DFT results

formula, symmetry, theory, result
tetragonal Mg-Ga-Sn compound MgGa2Sn, No. 123, DFT (r2SCAN), absolute value of eQV_zz/h at the gallium nucleus 10.0 MHz; highest pure quadrupole resonance frequency of gallium 5.20 MHz; Vzz at the Sn nucleus 4.29 ×10²¹ V/m²; Sn quadrupolar asymmetry parameter ηQ 0.00
rhombohedral strontium scandium rhodium oxide Sr3ScRhO6, No. 167, DFT (r2SCAN), absolute value of eQV_zz/h at the scandium nucleus 28.5 MHz; highest pure quadrupole resonance frequency of scandium 6.11 MHz; Vzz at the Rh nucleus 3.02 ×10²¹ V/m²; Rh quadrupolar asymmetry parameter ηQ 0.00; Vzz at the O nucleus 7.24 ×10²¹ V/m²; O quadrupolar asymmetry parameter ηQ 0.13
monoclinic Ba-Zn-Al compound Ba2Zn2Al3, No. 12, DFT (r2SCAN), absolute value of eQV_zz/h at the zinc nucleus 16.8 MHz; highest pure quadrupole resonance frequency of zinc 4.58 MHz
hexagonal sodium niobium oxide NaNbO2, No. 194, DFT (r2SCAN), absolute value of eQV_zz/h at the niobium nucleus 28.1 MHz; highest pure quadrupole resonance frequency of niobium 4.68 MHz; Vzz at the O nucleus -1.85 ×10²¹ V/m²; O quadrupolar asymmetry parameter ηQ 0.00; absolute value of eQV_zz/h at the oxygen nucleus 1.15 MHz; highest pure quadrupole resonance frequency of oxygen 0.344 MHz